Task: estimate the r²SCAN result for Au8In2Ge [Immm].
Answer: ρλ product along the least favorable axis 20.7 ×10⁻¹⁶ Ω m²